First-principles data

[r²SCAN+rVV10] amorphous silicon aluminum oxynitride (Si0.62Al0.38O1.431N0.253) (remark: a learned potential made the glass): ρ = 2.668 g/cm^3, Young modulus = 113 GPa, mean cation coordination number = 4.13, mean bond distance = 1.715 angstrom, formation energy E_f = -2.69 eV per atom